Simulation summary

We ran r²SCAN on Va_{O}-Y_{La} in hexagonal La2O3 (P-3m1) (in its lowest form at each charge) (remark: not checked against measurements) and found that its relaxation volume of the defect with charge 0 is -0.3 Å^3, its strain derivative of the formation energy in charge state 0 under tensile biaxial strain in the (001) plane is 19 meV/%, its strain derivative of the defect formation energy for uniaxial stress along [100] (tensile strain positive), charge state 0, minimum over defect orientations is 2 meV/% and its dE_f/dε for uniaxial stress ∥ [100] (ε > 0 in tension, q = 0, max. over orientations) is 7 meV/%.